Simulation summary

Crystal, Space group, System, Functional, Remark, Result
Cu4MnTe4(001) slab, I-42m, film 17.7 angstroms in thickness, r2SCAN meta-GGA, -, N(E) within ~0.2 eV of EF 0.477 states/eV per atom; spin polarisation near the Fermi level 27.26 %; maximum site-projected spin moment 3.936 μ_B
Pd2AsTe, P21/c, "(001) surface, 8.6 Å film", r2SCAN meta-GGA, -, N(E) within ~0.2 eV of EF 0.420 states/eV per atom
B20 nickel monosilicide(001) slab, P2_13, film 6.7 angstroms in thickness, DFT-LDA, -, N(E) within ~0.2 eV of EF 0.376 states/eV per atom
VPtS4, C2/m, "freestanding sheet, 1 layer thick", DFT-LDA, -, N(E) within ~0.2 eV of EF 0.447 states/eV per atom; spin polarisation near the Fermi level 7.28 %; maximum site-projected spin moment 0.715 μ_B
Y2Cu2Ga(110) slab, Cmmm, film 11.6 angstroms in thickness, vdW-DF, -, N(E) within ~0.2 eV of EF 0.681 states/eV per atom
CaNiSi2, -, "(11-20)-oriented film, ~8 Å thick, indexed on the ordered crystal's axes", r2SCAN meta-GGA, -, N(E) within ~0.2 eV of EF 0.378 states/eV per atom
RhCoCuAl3(010) slab, Amm2, film 10.4 angstroms in thickness, HSE06 hybrid DFT, -, N(E) within ~0.2 eV of EF 0.351 states/eV per atom
IrNiO4, -, "(010)-oriented film, ~12 Å slab cut parallel to {110} of the tetragonal parent structure, with S occupying the outermost O sites", vdW-DF-C09, -, N(E) within ~0.2 eV of EF 0.709 states/eV per atom; spin polarisation near the Fermi level -9.31 %; maximum site-projected spin moment 0.783 μ_B
LaPd5Al2, I4/mmm, -, r2SCAN meta-GGA, -, N(E) within ~0.2 eV of EF 0.290 states/eV per atom
Hf2PtAu, P21/m, "(100) surface, 10.2 Å film", DFT-LDA, doubtful, N(E) within ~0.2 eV of EF 0.669 states/eV per atom
CoPdNi3(11-20) slab, R3m, film 3.8 angstroms in thickness, DFT-LDA, -, N(E) within ~0.2 eV of EF 1.765 states/eV per atom; maximum site-projected spin moment 1.972 μ_B
D022 WNi3(100) slab, -, film 8.9 angstroms in thickness, HSE06 hybrid DFT, -, N(E) within ~0.2 eV of EF 0.473 states/eV per atom
YScPd, P-62m, -, HSE06 hybrid DFT, -, N(E) within ~0.2 eV of EF 0.894 states/eV per atom
inverse Heusler Fe2CoGe(110) slab, -, film 6.0 angstroms in thickness, DFT-LDA, -, N(E) within ~0.2 eV of EF 0.963 states/eV per atom; spin polarisation near the Fermi level -35.96 %; maximum site-projected spin moment 2.566 μ_B
V2FePt3, -, "(010)-oriented film, ~11 Å slab cut parallel to {110} of the tetragonal parent structure, with Co occupying the outermost Pt sites", DFT (PBEsol), doubtful, N(E) within ~0.2 eV of EF 1.079 states/eV per atom; spin polarisation near the Fermi level -21.31 %; maximum site-projected spin moment 1.944 μ_B
Sc2ZrIn, -, "(100)-oriented film, ~13 Å slab cut parallel to {110} of the tetragonal parent structure, with Ti occupying the outermost Sc sites", DFT (PBEsol), -, N(E) within ~0.2 eV of EF 1.397 states/eV per atom
BaYPd2Ga2(11-20) slab, P-3m1, film 9.0 angstroms in thickness, r2SCAN meta-GGA, -, N(E) within ~0.2 eV of EF 0.744 states/eV per atom
Sr4Mg3Ag(110) slab, P4/mmm, film 11.4 angstroms in thickness, HISS, doubtful, N(E) within ~0.2 eV of EF 0.813 states/eV per atom
ScPtSn, F-43m, "(110) surface, 11.2 Å film", BEEF-vdW, -, N(E) within ~0.2 eV of EF 0.822 states/eV per atom
Nb2NiGe2, C2/m, "(100) surface, 8.6 Å film", vdW-DF3-opt1, -, N(E) within ~0.2 eV of EF 0.620 states/eV per atom
Co2Pt2Ni3(100) slab, C2/m, film 8.0 angstroms in thickness, DFT (PBEsol), -, N(E) within ~0.2 eV of EF 1.291 states/eV per atom; spin polarisation near the Fermi level -71.08 %; maximum site-projected spin moment 1.980 μ_B
YbNi4P2(001) slab, P4_2/mnm, film 8.8 angstroms in thickness, HSE06 hybrid DFT, -, N(E) within ~0.2 eV of EF 0.526 states/eV per atom
BaMgZn2Ga2, P-3m1, -, HSE12s, -, N(E) within ~0.2 eV of EF 0.388 states/eV per atom
Pu3Ga, Pm-3m, "(111) surface, 10.3 Å film", DFT-LDA, not the ground state, N(E) within ~0.2 eV of EF 3.683 states/eV per atom; spin polarisation near the Fermi level 70.03 %
Pd3Au4Cu(010) slab, C2/m, film 6.0 angstroms in thickness, HSE06 hybrid DFT, doubtful, N(E) within ~0.2 eV of EF 0.341 states/eV per atom
MnFe2CoNi2(110) slab, P4/mmm, film 3.4 angstroms in thickness, SOGGA, -, N(E) within ~0.2 eV of EF 1.144 states/eV per atom; spin polarisation near the Fermi level -47.36 %; maximum site-projected spin moment 3.731 μ_B
Ta2W, I4/mmm, -, r2SCAN+SOC, -, N(E) within ~0.2 eV of EF 0.908 states/eV per atom; ⟨vF⟩ 5.206 10⁵ m/s
Rh3Pt(110) slab, P4/mmm, film 7.6 angstroms in thickness, DFT (PBEsol), -, N(E) within ~0.2 eV of EF 1.710 states/eV per atom
Sc6NiZn5(010) slab, Cmmm, film 20.8 angstroms in thickness, HSE06 hybrid DFT, -, N(E) within ~0.2 eV of EF 0.540 states/eV per atom
Pd2Au6Al, -, "(100)-oriented film, around 14 Å in thickness, indices relative to the ordered structure's axes, outermost Au exchanged for Cu", HISS+SOC, -, N(E) within ~0.2 eV of EF 0.246 states/eV per atom
Pt2Pd7(10-10) slab, P-62m, film 6.6 angstroms in thickness, r2SCAN meta-GGA, -, N(E) within ~0.2 eV of EF 2.063 states/eV per atom
NbRh2Zn, I4/mmm, -, r2SCAN+D3(BJ)-ATM, -, N(E) within ~0.2 eV of EF 0.347 states/eV per atom; ⟨vF⟩ 5.958 10⁵ m/s